crystal & system & method & remark & activation barrier (from the adsorbed state) [eV] & transition-state energy (relative to the separated reactants) [eV] & reverse barrier (from the adsorbed products) [eV] & overall barrier (largest rise from any state to a later one, desorption included) [eV] \\
\hline
H-Si(111) surface with each top Si atom singly terminated & etch step (*Si)GeH2(OH) + H(g) → *Si• + GeH3(OH)(g) (H• breaking the last Ge-Si back bond, from the Ge side), supercell cross-section 1.15 nm² & RPBE//r2SCAN+rVV10 & r2SCAN+rVV10 missed its lab check on barriers; a lower path may exist; for an etchant aimed at that atom, though a free one may go elsewhere; semilocal DFT tends to lower or remove radicals' barriers & 0.01 & 0.13 & 1.18 & 0.13 \\